Calculated properties

[rev-vdW-DF2 on r2SCAN+rVV10 geometries] a-LaAlO₃, reaction Al-O + CH3OH → Al-OCH3 + H-O of one molecule with one Al-O bond, lowest-lying among such bonds considered (remark: barely checked against measurements; a learned potential made the glass; probably about 0.2 eV too low, to judge by coupled cluster on molecules; the search is unsure in glasses with a metal; the molecule may have easier ways to react; the attacked bond doesn't fully break): ETS (vs. free gas + empty glass) = 0.71 eV
[r2SCAN on r2SCAN+rVV10 geometries] a-GeSe, reaction Ge-Ge + HF → Ge-F + H-Ge of one molecule with one Ge-Ge bond, one scissile bond of 2.59 Å chosen for a low-energy transition state, 2 Se and 1 Ge around the attacked Ge, 3 Se and 1 Ge around the leaving Ge at 107°, 116° and 122° to the scissile bond (remark: barely checked against measurements; a learned potential made the glass; probably about 0.2 eV too low, to judge by coupled cluster on molecules): ETS (vs. free gas + empty glass) = 0.71 eV, transition-state energy above the molecule's lowest state beside the bond = 0.70 eV